HSE06 on r²SCAN geometries gives one excess Zn atom in organosilicate low-k dielectric (SiCOH) with 1/4 of bridges as CH₂ (charge +2, Fermi level at mid-gap, mean over cells' lowest sites) (remark: not checked against measurements; the glass is a bond-switching model) a solution energy (against a free Zn atom) of 2.51 eV.

r²SCAN+rVV10 predicts that one NO molecule in methyl-terminated OSG (SiCOH) with Me/Si ≈ 0.33 (Si₃₀C₁₀O₅₅H₃₀ cell) (at one cell's lowest site, centred 2.82 Å from the nearest atom of the undisturbed glass, closest contact O to H 2.70 Å) (remark: not checked against measurements; the glass is a bond-switching model; the search can miss sites where the gas takes an electron or reacts) has a solution energy (from the free gas, negative if bound) of -0.29 eV and a zero-point correction to the solution energy of 0.02 eV.

PBE0-D3(BJ) on r²SCAN+rVV10 geometries predicts that one Ar atom in organosilicate glass (SiCOH) with two methyl groups to three Si (modelled as Si27C18O45H54) (at one cell's lowest site, centred 2.9 Å from the nearest atom of the undisturbed glass, closest contact Ar to H 3.01 Å) (remark: not checked against measurements; the glass is a bond-switching model) has a solution energy (from the free gas, negative if bound) of -0.18 eV.

RPBE on rescaled r²SCAN geometries gives the point defect Oᵢ in ScAl (Pm-3m, cubic) (most stable site, O next to 2 Al and 4 Sc, O taken from H2O with release of H2) (remark: not checked against measurements) a solution energy (without zero-point energy) of -1.73 eV and a solution energy (with zero-point energy from r2SCAN) of -1.95 eV.

DD-PBE0 on r²SCAN geometries predicts that Pb interstitial in carbon-doped oxide (SiCOH) with CH3:Si = 2:3 (charge +1, Fermi level at mid-gap, mean over cells' lowest sites) (remark: not checked against measurements; the glass is a bond-switching model) has a solution energy (against a free Pb atom) of -1.04 eV.

RPBE on r²SCAN geometries predicts that the point defect W_{Si} in CoSi₂ (Fm-3m, cubic) (remark: not checked against measurements) has a solution energy (against bulk W and bulk Si) of 0.87 eV.

rev-vdW-DF2 on r²SCAN+rVV10 geometries predicts that one Kr atom in amorphous hydrogenated silicon carbonitride (a-SiCN:H) containing 39 at.% hydrogen (Si₃₆N₂₂C₂₈H₅₄ model) (at one cell's lowest site, centred 2.37 Å from the nearest atom of the undisturbed glass, closest contact Kr to H 2.42 Å) (remark: not checked against measurements; the glass is a bond-switching model) has a solution energy (from the free gas, negative if bound) of 0.04 eV.

r²SCAN+rVV10 gives one CO molecule in a-SiOCN containing 11 at.% H (Si₄₀O₄₀N₁₈C₁₀H₁₄ cell) (at one cell's lowest site, centred 3.09 Å from the nearest atom of the undisturbed glass, closest contact C to H 2.60 Å) (remark: not checked against measurements; the glass is a bond-switching model; for the intact gas, which may also react with the glass) a solution energy (from the free gas, negative if bound) of -0.32 eV and a zero-point correction to the solution energy of 0.03 eV.

r²SCAN on r²SCAN+rVV10 geometries predicts that one HCl molecule in a-SiO₂ (at one cell's lowest site, centred 3.31 Å from the nearest atom of the undisturbed glass, closest contact H to O 2.06 Å) (remark: not checked against measurements; a learned potential made the glass) has a solution energy (from the free gas, negative if bound) of -0.23 eV.

PBEsol on r²SCAN geometries gives an extra Ru atom in amorphous Ga2O3 (charge +1, Fermi level at mid-gap, mean over cells' lowest sites) (remark: not checked against measurements; a learned potential made the glass; an electronic state is unsure) a solution energy (against bulk Ru) of 1.85 eV and a solution energy (against a free Ru atom) of -5.92 eV.

PBEsol on r²SCAN geometries gives the point defect Alᵢ in ZrB₂ (P6/mmm, hexagonal) (remark: not checked against measurements; may not be converged with the cell's size; it pushes an atom of B off its site) a solution energy (against bulk Al) of 8.26 eV.

r2SCAN meta-GGA predicts that an extra Mo atom in amorphous SiBCN with 8% H (charge +4, Fermi level at mid-gap, mean over cells' lowest sites) (remark: not checked against measurements; the glass is a bond-switching model; the guest binds to a flaw of the glass in some cells; the glass settled further in some cells) has a solution energy (against bulk Mo) of 5.81 eV and a solution energy (against a free Mo atom) of 0.20 eV.

PBEsol on rescaled r²SCAN geometries predicts that the point defect Nᵢ in RhSi (Pnma, orthorhombic) (most stable site, N next to 3 Si and 1 Rh, N taken from N2 gas) (remark: not checked against measurements) has a solution energy (without zero-point energy) of 1.97 eV and a solution energy (with zero-point energy from r2SCAN) of 2.01 eV.

RPBE on r²SCAN geometries predicts that the point defect Li_{Ir} in Ir (Fm-3m, cubic) (remark: not checked against measurements) has a solution energy (against bulk Li) of -0.46 eV.

optB86b-vdW on r²SCAN geometries predicts that interstitial Co in WSi2 (I4/mmm) (remark: not checked against measurements; may not be converged with the cell's size; the lone guest isn't fully relaxed) has a solution energy (against bulk Co) of 1.79 eV.

r²SCAN on r²SCAN+rVV10 geometries gives one Kr atom in amorphous organosilica (SiCOH) with a quarter of its siloxane linkages replaced by Si-CH₂-Si (represented by Si₃₂C₁₆O₄₈H₃₂) (at one cell's lowest site, centred 2.96 Å from the nearest atom of the undisturbed glass, closest contact Kr to H 3.00 Å) (remark: not checked against measurements; the glass is a bond-switching model) a solution energy (from the free gas, negative if bound) of -0.07 eV.